Formula	System	Method	Remark	Result
H-terminated Ge(001)-(2×1)	reaction H* + H* → H2(g) (recombinative desorption) with one atom from each of two neighbouring top atoms that aren't dimerised (GeH-H and SnH-H), surface cell area 2.56 nm²	transition-state theory on r²SCAN+rVV10	this method missed its lab check on barriers; a lower path may exist	log k (base 10, s⁻¹), 300 °C -0.6; log k (base 10, s⁻¹), 400 °C 1.6; log k (base 10, s⁻¹), 500 °C 3.2
InGaZnO4 in a low-density amorphous state at 5.53 g/cm³	Ga atom (bonded to 4 O; 3.30 Å from the defect) at an O vacancy holding two H (charge 0; as two H on metals; the missing O was bonded to 4 In; nearest metals In at 2.1 Å, In at 2.3 Å, In at 2.3 Å, In at 2.5 Å and Zn at 3.5 Å)	r2SCAN	not checked against measurements; a learned potential made the glass; the structure isn't a minimum in HSE06; with the core hole its sign may differ	initial-state Ga 1s core-level binding energy shift relative to the Ga average in the defect-free film 0.04 eV; Ga 1s binding energy shift without final-state effects, relative to the same atom in the absence of the defect -0.17 eV